Computed values

the fragmentation of ZrS into zirconium and sulfur atoms in the vapor phase was studied in r2SCAN-D4//ωB97X-D3(BJ) (remark: not checked against measurements; a ground state's spin is unsure; an atom's spin-orbit lowering may be too small), where its D_0 equals 5.86 eV.
An In atom (bonded to 5 O; to 6 O without the defect; 2.41 Å from the defect) at an O vacancy holding one H (charge +1; as H on metal; the missing O was bonded to 2 In and 1 Ga; nearest metals Ga at 1.9 Å, In at 2.4 Å, In at 2.9 Å, Zn at 3.3 Å and Zn at 4.0 Å) in amorphous InGaZnO4 of low density (4.75 g/cm³) was studied in DFT (r2SCAN) (remark: not checked against measurements; a learned potential made the glass; without the cell's charged background, about 0.2 eV higher per unit of positive charge; with the core hole its sign may differ), where its In 1s XPS binding energy shift (initial-state approximation) referenced to the mean of all In sites in the defect-free film equals 0.47 eV and its initial-state contribution to the In 1s binding energy shift, referenced to the same atom with no defect present equals 0.08 eV.
The reaction C4H12NSi* + H2 → C4H13NSi + H* at a full inhibitor layer of bis(dimethylamino)dimethylsilane (bound by SiMe2(NMe2)2 + H* → SiC4H12N* + C2H7N; 2.3 per nm²) on hydroxylated (-111) surface of monoclinic ZrO2, with 4.5 bridging OH groups per nm² (1.33 nm² of surface per supercell) was studied in rev-vdW-DF2//r2SCAN+rVV10 (remark: r2SCAN+rVV10 missed its lab check on layers' densities and losses; a higher saddle may lie on the way), where its activation energy from the adsorbed state equals 1.81 eV and its transition-state energy relative to the separated reactants equals 1.73 eV.
Within r2SCAN+rVV10, polar orthorhombic Hf0.5Zr0.5O2 (space group 29) with cation-site Ga at 12.5% and compensating O vacancies on 3.12% of the O sublattice (fully relaxed, single Hf14Zr14Ga4O62 SQS) is found to have a mean atomic charge of Ga from Bader analysis of 2.00 e, a mean atomic charge of Hf from Bader analysis of 2.72 e, a mean atomic charge of Zr from Bader analysis of 2.68 e and a mean atomic charge of O from Bader analysis of -1.35 e.
Within scalar-relativistic r2SCAN, an isolated pair of neutral Mn and Ga atoms (lowest electronic state found, spin-unrestricted) is found to have a N↑ − N↓ at 1.2 Å separation of 2 and a N↑ − N↓ at 1.3 Å separation of 4.
the surface reaction SiH2Cl2(a) → SiH2Cl(a) + Cl(a) on the Si termination of CoSi2(111) in the presence of 16.1 preadsorbed Si atoms per nm² (slab area 1.12 × 10⁻¹⁴ cm² per cell) was studied in RPBE//rev-vdW-DF2 (remark: the reactant is unbound in this method, so this means little), where its intrinsic activation energy of the surface step, from the adsorbed reactant equals 0.98 eV.
A Zn atom (neighbours O at 1.91, 1.91 and 1.95 Å; H at 1.83 Å; nearest metal In at 3.00 Å; 1.83 Å from the defect) at an O vacancy holding one H (charge +1; as H on metal; the missing O was bonded to 2 In and 2 Zn; nearest metals Zn at 1.9 Å, In at 2.1 Å, In at 2.3 Å, Zn at 2.9 Å and Zn at 3.5 Å) in amorphous oxide of In and Zn in the atomic ratio 1:2 was studied in HSE06 ΔSCF on r2SCAN geometries (remark: not checked against measurements; a learned potential made the glass; without the cell's charged background, about 0.2 eV higher per unit of positive charge), where its ΔBE(Zn 2p) relative to the Zn mean in the defect-free film equals 0.38 eV.
Sc substituting for Al at the Al3Sc(111)/N-terminated WC-type TaN(0001) coincidence interface (1:4 surface-cell coincidence at 0° rotation, TaN strained by -1.6% and -1.6%, one antisite atom per 0.87 nm²) was studied in DFT (PBEsol) (remark: the same calculation in r2SCAN missed its lab check; an idealized interface, with no sites tried inside the TaN; the conductor would break within itself first; the fracture surfaces are metastable), where its Rice–Wang cohesion change ΔW_sep per antisite atom on the Al3Sc fracture surface (negative means embrittling, positive means strengthening) equals 1.21 eV.
Within PBEsol on r2SCAN geometries, one impact of a neutral 35 eV Ar atom on dimerized Si(100) (2×1) with a single F chemisorbed on every dimer atom (incident along the normal, on a line that passes 1.31 Å from Si 2.5 Å below the top and 0.63 Å from Si 3.9 Å below the top, slab at 0 K, at the moment of the greatest force on the projectile) (remark: not checked against measurements; one trajectory, not a mean) is found to have a relative potential energy (reference: substrate at rest, projectile far from the surface) of 17.20 eV.
Within PBE0-D3(BJ), the gas-phase reaction SnH3(OSiMe3) → SnH3 + OSiMe3 is found to have a reactant Sn-O distance to the leaving group of 1.957 Å, a cumulative Wiberg-Mayer bond order of the leaving ligand to the remaining fragment of 0.72, an inverse compliance constant of the breaking bond of 325 N/m, a Q_Bader(L), L = leaving ligand, reactant geometry of -0.67 e and a vertical electronic dissociation energy (unrelaxed fragments) of 395 kJ mol⁻¹.
A C atom (bonded to 3 H and O; one of 4 alike) of intact adsorbed Ti(OMe)4 on amorphous SiO2 with a surface OH density of 4.1 nm⁻² (adsorbed at a surface density of 0.69 × 10¹⁴ per cm²) was studied in HSE06 ΔSCF on r2SCAN+rVV10 geometries (remark: its lab check passed, but had no case like this; one small patch, and a learned potential made the glass; the surface is metastable, as it has a lower form), where its BE(C 1s) relative to E_vac of the surface prior to adsorption (single-line experimental calibration) equals 292.17 eV.
Within r2SCAN+rVV10, hydroxylated α-Al2O3(0001) (15.3 bridging OH per nm²) with adsorbed CH2 (intact molecule, surface coverage 0.73 nm^-2) (remark: not checked against measurements; at best metastable, as a reacted form is lower in r2SCAN+rVV10) is found to have an adsorbate binding energy Eb (more negative = stronger binding) of -1.35 eV.
Within CCSD(T)//ωB97X-D3(BJ), the electron-induced cleavage of a free GeH2(CO) molecule into neutral GeH2, the CO⁺ fragment ion and 2 outgoing electrons (remark: not checked against measurements) is found to have a thermochemical threshold at 0 K of 14.62 eV.
Within ωB97M-V//ωB97X-D3(BJ), the gas-phase dissociative ionization e⁻ + Ge(NH2)3 → Ge(NH2)2⁺ + NH2 + 2 e⁻ (remark: not checked against measurements) is found to have a thermochemical threshold at 0 K of 10.08 eV.
Within ωB97M-V//r2SCAN+rVV10, a neutral As atom on P's site in InP(001)-2×2:H (one H atom per surface dimer, 1.39 nm² supercell) (remark: r2SCAN+rVV10 missed its lab check) is found to have a segregation energy from the ninth atomic layer to the top atomic layer (a covered site) (negative if favourable) of 0.21 eV, a segregation energy from the ninth atomic layer to the top atomic layer (a threefold site next to one anion) (negative if favourable) of -0.18 eV, a segregation energy from the ninth atomic layer to the third atomic layer (negative if favourable) of -0.15 eV, a segregation energy from the ninth atomic layer to the fifth atomic layer (negative if favourable) of -0.01 eV and a segregation energy from the ninth atomic layer to the seventh atomic layer (negative if favourable) of -0.04 eV.
Within DFT-LDA, polar orthorhombic (Pca21) ZrO2 with Se on 1.56% of the anion sites (stress-free, Zr32O63Se cell) (remark: not checked against measurements) is found to have an a of 5.234 Å, a unit-cell edge b of 5.040 Å and a c-axis lattice parameter of 5.040 Å.
A vacancy of Zn next to interstitial H in wurtzite ZnO (P63mc) (charge -1, atom: O with 3 Zn at 1.90 Å, 2.1 Å from the defect) was studied in DFT (r2SCAN), where its QTAIM atomic charge of O in the ground state equals -1.25 e and its O Bader charge variation ΔQ with respect to the perfect lattice equals 0.02 e.
Within DFT (PBEsol), the coincidence interface of Si-terminated CoSi2(111) with Si-terminated 3C-SiC(111) (surface cell ratio 9:13, misorientation 13.9°, ε1 = 1.5% and ε2 = 1.5% in SiC) (remark: not checked against measurements; an idealized interface) is found to have a cleavage energy within the CoSi2, with the interfacial CoSi2 layer remaining attached of 3.23 J/m^2.
Within r2SCAN ΔSCF on HSE06 geometries, a Ga atom (bonded to 3 N at 1.93 to 1.94 Å; 2.0 Å from the defect's centre; 1.6 Å into the GaN from the interface at the N face (000-1) of GaN) at an N vacancy (charge +1; 0.9 Å into the GaN from the interface at the N face (000-1) of GaN) in a stack of pseudomorphic Al0.25Ga0.75N on GaN(0001) (remark: atoms' shifts narrowly missed their lab check; one small model of the interface; the alloy is an ordered stand-in) is found to have a Ga 2p BE shift vs. the same atom without the defect of 0.49 eV.
Within r2SCAN+rVV10, layered hexagonal (held flat) AlN with Y on 16.7% of the cation sites (stress-free, one quasi-random Al40Y8N48 cell) (remark: not checked against measurements) is found to have an energy relative to the wurtzite phase of 237.3 meV per formula unit.
an atom of aluminum replacing ruthenium at the coincidence interface joining the (110) face of RuAl to the (0001) face of titanium (one antisite atom in 1.26 nm², cells matched 10:18 at the surfaces, in-plane twist 5.3°, Ti strains -2.2% and -4.2%) was studied in DFT (r2SCAN) (remark: not checked against measurements; an idealized interface, with no sites tried inside the Ti; a lower structure may exist; a lower, rearranged form isn't counted; the conductor would break within itself first), where its antisite free-surface segregation energy, RuAl fracture surface vs bulk RuAl substitutional site (negative if favourable) equals -1.16 eV.
Within PBEsol on HSE06 geometries, interstitial O in beta-Ga2O3 (C2/m) (charge -1, spin 1/2, about Ci symmetry, nucleus: O with 2 Ga at 2.00 Å and 2 O at 2.13 Å, part of the defect and with the most spin) (remark: this charge is never the stable one) is found to have a ¹⁷O Fermi contact term of -27.8 MHz, a ¹⁷O anisotropic hfi parameter (A∥ − a)/2 of -98.4 MHz, an electric quadrupole interaction constant eQV_zz/h of O-17 of -7.70 MHz and a spin-up minus spin-down electron count in the atom's Voronoi cell of 0.597 electrons.
atomic N adsorbed on Ru(0001) precovered with 11.8 F per nm² (1.02 nm² cell) was studied in rev-vdW-DF2, where its smallest bond length between N of the adsorbate and Ru of the surface equals 1.91 Å.
the Hf(NH)Cl4* + H* → Hf(NH)Cl3* + HCl* step on the (100) surface of HfN with mixed Hf/N termination was studied in harmonic transition-state theory on rev-vdW-DF2 (remark: this method missed its lab check on barriers; the program warned about an electronic state; only an estimate, as no saddle converged; a reactant or product has no intact minimum), where its log₁₀(k1/s⁻¹), forward step, per site with θ = 1 for each adsorbed reactant, T = 200 °C equals -15.2, its log₁₀(k1/s⁻¹), forward step, per site with θ = 1 for each adsorbed reactant, T = 300 °C equals -10.2 and its log₁₀(k1/s⁻¹), forward step, per site with θ = 1 for each adsorbed reactant, T = 400 °C equals -6.6.
Within ωB97M-V/SMD//B3LYP-D4, the aqueous cleavage of the Hf-O bond of Hf(OH)3-OZr(OH)3 (a cluster model of doped or mixed HfO2) by F⁻ (explicit solvation by 3 further H2O, 1 mol dm⁻³ etchant, mechanism in which the metal first coordinates the new ligand) (remark: this method missed its lab check; the change with temperature is unreliable; the metal has fewer neighbors than in many solids, so may react far more easily than its film; the metal may hold too few waters; ωB97M-V's barriers on metals are below measured ones; forms with a further bridge, which can be much lower, were left out) is found to have a Gibbs energy of activation at 80 °C taken as the largest increase from the reactants or any preceding minimum of 62.3 kJ mol⁻¹ and a log10(k_Eyring/s⁻¹) per bond at 80 °C with 1 mol/L etchant of 3.6.
an fcc polycrystalline Au interconnect with a 0.5 nm dielectric liner (aspect ratio 2, 295 K, diffuse walls, grain length = line width) was studied in PBEsol + a Boltzmann-Landauer line model (remark: not checked against measurements; some of the line model's inputs missed their lab checks; the grain boundaries' resistance may not be converged; the grain boundaries' resistance may depend on the cell), where its linear resistance (R per unit length) of the line in a 8 nm wide trench equals 1320 Ω/μm, its linear resistance (R per unit length) of the line in a 10 nm wide trench equals 669 Ω/μm, its linear resistance (R per unit length) of the line in a 15 nm wide trench equals 204 Ω/μm, its linear resistance (R per unit length) of the line in a 20 nm wide trench equals 91.0 Ω/μm and its linear resistance (R per unit length) of the line in a 50 nm wide trench equals 8.29 Ω/μm.
A free-standing 1.98 nm thick (111) film of TiSi2 (Fddd) (with a the shortest axis and c the longest, 32 atomic layers, both faces Si-terminated and cut 0.28 Å above the next Si layer, 300 K, current along [10-1]) was studied in RPBE on rescaled r2SCAN geometries (remark: not checked against measurements; partly reconstructed from the ideal cut), where its ballistic conductance normalised to width equals 10.9 G₀/nm, its G_ballistic/A equals 0.422 ×10¹⁵ S/m², its per-area ballistic conductance ratio (G/A)/(G/A)_bulk equals 0.733 and its CRTA conductivity divided by the bulk value at identical τ equals 0.451.
[GeF2(OH)2(H2O)2] in water (S = 0 state in an octahedral environment) was studied in ωB97M-V/SMD//B3LYP-D4 with no outer waters, where its WBO(Ge–F) equals 0.54, its WBO(Ge–OH) equals 0.70 and its Ge–OH2 Wiberg bond index equals 0.32.
Within HSE06 on r2SCAN geometries, an extra Cu atom in amorphous In2O3 (charge +2, Fermi level at mid-gap, mean over cells' lowest sites) (remark: not checked against measurements; a learned potential made the glass) is found to have a dissolution energy with respect to a free Cu atom of -4.89 eV.
An O dopant on a N site next to a C dopant on a N site in wurtzite AlN (most favourable atomic arrangement for each defect charge) was studied in hybrid DFT (HSE06) (remark: its two charges lie on unlike sites or axes; it may have changed its form; not checked against measurements), where its defect level E(+1/0) − Ev, (001) biaxial strain of -2% equals 1.309 eV.
Diffusion of interstitial B in hexagonal Co (P63/mmc) (ferromagnetic, in the slowest direction, along [001]) was studied in r2SCAN + harmonic transition-state theory on rescaled RPBE geometries and vibrations (remark: the same calculation in RPBE missed its lab check on diffusivities; this functional tends to overestimate metals' moments), where its log10 of the diffusion coefficient in m²/s at 100 °C equals -25.4, its log10 of the diffusion coefficient in m²/s at 400 °C equals -16.9, its log10 of the diffusion coefficient in m²/s at 800 °C equals -12.9, its Arrhenius activation energy Ea of diffusion at 400 °C equals 1.43 eV and its log₁₀[D₀/(m² s⁻¹)] at 400 °C equals -6.2.
Within DFT (r2SCAN), WSi2 (C11b), (114)[1-10] symmetric tilt GB, W on Si site (antisite areal density 1/0.82 nm⁻²) (remark: not checked against measurements) is found to have a min E_seg vs. substitutional solute in bulk WSi2 (E_seg < 0: segregation favored) of -3.24 eV.